{"formula": "LiOH", "sg": "P4/nmm", "case": "biaxially strained by +1% in the (001) plane", "xc": "PBE+D3(BJ)", "strain normal to the (001) plane [%]": -1.187}
{"formula": "ordered W0.5Mo0.5Se2", "sg": "Pmma", "case": "+1% (001) biaxial strain, out-of-plane dimension fixed", "xc": "PBE+D3(BJ)", "remark": "doubtful", "mean electronic relative permittivity": 13.41, "long-wavelength refractive index (mean over directions)": 3.662}
{"formula": "CuAg2Co3", "sg": "P3m1", "xc": "MACE-MPA-0 (machine-learned potential)", "shear modulus (Hill average) [GPa]": 47.97, "Young's modulus (Hill average) [GPa]": 127.9, "elastic constant C11 [GPa]": 225.0, "elastic constant C12 [GPa]": 120.6, "elastic constant C13 [GPa]": 65.33, "elastic constant C33 [GPa]": 205.2}
{"formula": "SnZrPb2O6", "sg": "P4/mmm", "xc": "MACE-MPA-0 (machine-learned potential)", "volume [Å³/atom]": 14}
{"formula": "NbTaN", "sg": "Cm", "xc": "DFT (PBE)", "energy of formation [eV/atom]": -0.9}
{"formula": "wurtzite Si0.5Ge0.5", "sg": "P63mc", "case": "initial structure: wurtzite", "xc": "GFN1-xTB (tight binding)", "calculated band gap [eV]": 0.5, "experiment": "Si0.5Ge0.5 (alloy, amorphous): optical gap = 1.43 eV (film, hydrogenated a-Si,Ge:H, about 50 at.% Ge, magnetron sputtered, Tauc plot)"}
{"formula": "CrCTe", "sg": "Pmn21", "case": "+2% biaxial strain in the (010) plane, other dimensions held", "xc": "DFT (LDA)", "net moment [μB/atom]": 0.7}
{"formula": "ordered Sn0.5Si0.5O2", "sg": "Cmmm", "case": "uniaxial strain ε = +0.8% along [100]", "xc": "PBE+D3", "volume [Å³/atom]": 10}
{"formula": "SnHfO4", "sg": "P21/c", "xc": "DFT (r2SCAN)", "energy of formation [eV/atom]": -2.9}
{"formula": "AlGaInAs3", "sg": "Cm", "xc": "DFT (PBEsol)", "calculated band gap [eV]": 0.5}
{"formula": "Ag2BaAs2", "sg": "I4/mmm", "case": "uniaxial strain ε = +1.5% along [100]", "xc": "PET-MAD-S 1.6 (machine-learned potential)", "energy relative to the unstrained cell [meV/atom]": 1.241, "uniaxial stress, positive in tension [GPa]": 1.132}
{"formula": "GeSi5C6", "sg": "P3m1", "xc": "PET-OMat-S (machine-learned potential)", "energy of formation [eV/atom]": -0.1}